Th₂SnPbS₆ [No. 6], superlattice, 1/1 stacking | r²SCAN | volume: 25.6 Å³ per atom
Sr4GeSi3 [Pmm2] | WC | density of states within about 0.4 eV of the Fermi level: 0.399 states/eV per atom
FeNiGe₂ [No. 191], superlattice, 1/1 stacking | r²SCAN | density of states within about 0.4 eV of the Fermi level: 0.524 states/eV per atom | spin polarisation near the Fermi level: -1.62 % | largest spin moment on one atom: 2.344 μB
HfZrNi₂Au₂Al₂ [No. 156], superlattice, 3/3 stacking | r²SCAN | density: 10.61 g/cm³ | mean distance to the nearest neighbour: 2.550 Å | lattice constant a: 4.247 Å | lattice constant c: 25.09 Å | mean distance from Zr to its nearest neighbour: 2.542 Å | mean distance from Hf to its nearest neighbour: 2.511 Å
Mo₄IrRhCo₂ [No. 129], superlattice, 2/2 stacking | HSE06 | density of states within about 0.4 eV of the Fermi level: 0.438 states/eV per atom
IrGe [No. 194] | revTPSS | calculated band gap: 0.00 eV [experiment: IrGe (B13, MnP type, Pnma): band gap = 0 eV (a metal, no gap)]
Cd₂SiGeN₄ [No. 82], superlattice, 1/1 stacking | GGA-PBEsol | mean electron mass: 0.21 electron masses
MoPd₂ [No. 139] | PBEsol+DMFT | largest lasting moment of a d shell in the paramagnet: 0.118 μB | largest instantaneous moment of a d shell: 1.809 μB | mass enhancement of the quasiparticles: 1.129
Ca2Ir3Pb [R-3m] | GGA-PBEsol | density of states within about 0.4 eV of the Fermi level: 0.895 states/eV per atom
NiPtAu₂Ag₄ [No. 7], superlattice, 2/2 stacking | GGA-PBEsol | energy of formation: 0.04 eV per atom
CsLaS2 [R-3m] | HSE06 | calculated band gap: 3.32 eV
In2SeS [P2/m], 1 + 1 superlattice | r²SCANh | onset of strong absorption (10 per μm): 2.527 eV | reflectance at 589 nm: 28.88 % | refractive index at 589 nm: 3.324 | extinction coefficient at 589 nm: 0.001 | refractive index at 193 nm: 1.785 | extinction coefficient at 193 nm: 2.014
Rb₂InGaAs₂H₂ [No. 156], superlattice, 1/1 stacking | GGA-PBEsol | mean electron mass: 0.06 electron masses
Pd₃In [No. 221] | r²SCAN | volume: 16.0 Å³ per atom
TaTiIr₂Rh₂Zn₂ [No. 115], superlattice, 1/1 stacking | LDA (remark: doubtful: the average over energy may be far from the value at the Fermi level itself, and can even change the other way) | density of states within about 0.4 eV of the Fermi level: 0.317 states/eV per atom
LaAuO3 [Ama2] | TASK | onset of strong absorption (10 per μm): 3.022 eV | reflectance at 589 nm: 17.09 % | refractive index at 589 nm: 2.410 | extinction coefficient at 589 nm: 0.000 | refractive index at 193 nm: 1.760 | extinction coefficient at 193 nm: 0.627